With r2SCAN meta-GGA, we obtain for Ge3(PO4)F3 (P1) an optical dielectric constant of 2.92, an ionic permittivity of 5.79, a real part of the refractive index of 1.71, a linear birefringence of 0.044, a reflectivity below the band gap of 0.068 and an electronic polarizability volume of 16.8 Å³ per formula unit.